We ran PBEsol on r2SCAN geometries on an extra Ge atom in amorphous SiO2 (charge +3, Fermi level at mid-gap, mean over cells' lowest sites) (remark: not checked against measurements; a learned potential made the glass; charge or spin leaves the guest in some cells) and found that its E_sol (ref. bulk Ge) is 7.94 eV and its solution energy relative to a free germanium atom is 3.79 eV.

We ran r2SCAN ΔSCF on an O atom (of a hydroxyl; neighbours Zn at 2.06 Å (which has 4 O), In at 2.23 Å (6 O), In at 2.31 Å (6 O); H at 0.980 Å; 0.98 Å from the defect) at interstitial H (charge +1; as a hydroxyl; nearest metals In at 2.6 Å, Zn at 2.6 Å, In at 2.7 Å, In at 3.1 Å and In at 3.2 Å) in a-In-Zn-O (cation ratio In:Zn = 2:1) (remark: a learned potential made the glass; includes a lasting rearrangement of the glass; without the cell's charged background, about 0.2 eV higher per unit of positive charge) and found that its O 1s XPS binding energy shift vs. the mean over O atoms in the defect-free film is 1.42 eV.

When the polar o-phase of Hf0.5Zr0.5O2 (Pca2₁) ((111) film at +3% biaxial strain, one quasi-random Hf16Zr16O64 cell, uniform polarization reversal with the polar and spacer layers swapping roles) is calculated with LDA (remark: not checked against measurements), the Ps = ΔP/2 along the c axis is 48.2 μC cm⁻².

When polar orthorhombic Hf0.5Zr0.5O2 with Ce substituting for 6.25% of the cations ((001) film at -1% biaxial strain, one quasi-random Hf15Zr15Ce2O64 cell, single domain, axis 1 the long one and 3 along the polarization as counted from fluorite) is calculated with r2SCAN+rVV10, the clamped-ion contribution to the piezoelectric constant e33 is 0.66 C/m², the internal-strain contribution to the piezoelectric constant e33 is -1.96 C/m² and the elastic constant C33 without internal-strain relaxation is 439 GPa.

We ran ωB97M-V//r2SCAN+rVV10 on the reaction Al* + F* + Hacac(g) → Al(acac)* + HF(g) at a top Al atom (originally bonded to 5 F) on alpha-AlF3 (01-12), 5-fold coordinated site (1.92 nm² cell) (remark: not checked against measurements) and found that its ΔE_uptake of the ligand is -1.32 eV.

When a Pca2_1 HfO2 (010) slab in vacuum (4 cation layers) (polar axis c, in-plane lattice relaxed, with areas as cut, bare) is calculated with r2SCAN+rVV10 (remark: not checked against measurements), the mean bond length in cation plane 1 from each surface, averaged over both sides is 2.075 Å and the mean bond length in cation plane 2 from each surface, averaged over both sides is 2.134 Å.

We ran PBE0-D3(BJ) on the gas-phase reaction GaMe2(NiPr2) → GaMe2(NHiPr) + propene and found that its modulus of the imaginary harmonic frequency of the transition structure is 1195 cm-1, its C···H separation in the TS structure for the bond undergoing scission is 1.663 Å, its N···C separation in the TS structure for the bond undergoing scission is 1.545 Å and its interatomic distance between nitrogen and hydrogen in the transition state, for the bond that forms is 1.171 Å.

When tetrakis(dimethylamido)hafnium adsorbed on a full inhibitor layer of thiophene (bound by thiophene → C4H4S*; 2.5 per nm²), less one molecule per cell, on clean Ru(0001) (1.57 nm² cell) is calculated with transition-state theory on rev-vdW-DF2//r2SCAN+rVV10 (remark: not checked against measurements; with estimated vibrations), the activation energy for molecular desorption from the Arrhenius equation at 250 °C is 1.27 eV, the log10 k_des (k_des in s⁻¹) for desorption of the intact molecule at 150 °C is 8.5 and the log10 k_des (k_des in s⁻¹) for desorption of the intact molecule at 250 °C is 11.4.

When a single N atom on a freestanding h-BN monolayer with one B vacancy (at the transition state for passing through) is calculated with r2SCAN+rVV10 (remark: changing places with one of the sheet's atoms may be far easier), the separation from the middle plane of the host sheet is 0.00 Å, the net atomic charge of N from Bader analysis is -0.09 e, the magnetic moment in the PAW sphere of N is 0.00 μB, the shortest distance from the guest N to the sheet's N is 1.42 Å, the greatest distance by which a membrane atom is displaced is 0.34 Å and the sheet deformation energy is 0.70 eV.

We ran ωB97X-D3(BJ) on gaseous Ni(OH) (name: hydroxonickel) and found that its zero-point energy EZP is 0.325 eV.

We ran HSE06 on the Mg_Si–v_Si pair in 4H-SiC (4H polytype, charge +1, spin 3/2, on the quasi-cubic site of Si and the quasi-cubic site of Si, about C1 symmetry, nucleus: Si with 4 C at 1.85 to 1.90 Å, 1.85 Å from the atom with the most spin) (remark: a state with opposed spins is lower; the ground state is unsure; the isotropic part lacks core polarization) and found that its ²⁹Si A-tensor principal component of least magnitude is 17.9 MHz, its middle principal silicon-29 HFC value by magnitude is 18.6 MHz and its ²⁹Si HF tensor principal value Aii (largest in magnitude) is 19.7 MHz.

We ran r2SCAN with half a core hole on an O atom (neighbours Ga at 1.87 Å (which has 4 O), Zn at 1.99 Å (3 O), Zn at 2.14 Å (4 O), In at 2.17 Å (6 O)) in amorphous In-Ga-Zn oxide (In:Ga:Zn = 1:1:2) (defect-free, quenched sample 2, 1 eV broadening, energy scale calibrated to ZnO's measured peak) (remark: not checked against measurements; a learned potential made the glass) and found that its peak absorption cross section at the oxygen K edge (1st peak out of 2) is 1.04 Mb and its cross section at the 2nd of 2 maxima in the O K-edge NEXAFS is 1.26 Mb.

When heavily bismuth-doped germanium (Fd-3m, 3.12% of sites substituted, 1.4×10²¹ cm⁻³) (periodic array of neutral dopants, at the undoped r2SCAN lattice, no spin-orbit coupling, conduction band edge taken at L) is calculated with TASK on r2SCAN geometries (remark: not checked against measurements), the number of free electrons per dopant atom is 1.

When gaseous Co(NMe2) (name: (dimethylamido)cobalt) is calculated with PBE0-D3(BJ)//ωB97X-D3(BJ) (remark: a ground state's spin is unsure; an electronic state is unsure), the relative electronic energy of the quintet state (triplet = 0) is 0.09 eV.

We ran r2SCAN+rVV10 on HfCl4 on W(110) precovered with 0.5 ML O in threefold hollow sites, (2×1) cell (coverage 0.88 per nm², intact) (remark: not checked against measurements; partly dissociated, with a bond stretched by over 18%; at best metastable, as a reacted form is lower in r2SCAN+rVV10) and found that its Ead (negative values indicate attraction to the surface) is -2.18 eV.

When ferroelectric orthorhombic (Pca2_1) ZrO2 with 1.56% uncompensated oxygen vacancies (per O site) ((001) film at 0% biaxial strain, Zr32O63 cell) is calculated with LDA (remark: not checked against measurements), the cell length a is 5.213 Å, the b is 5.016 Å and the c is 5.020 Å.